According to hybrid DFT (HSE06), the (110) As2Cd surface in Pna2_1 (film thickness 9.9 Å) (remark: doubtful: it includes the strain energy of another functional's geometry) has a surface energy of 0.41 J/m2.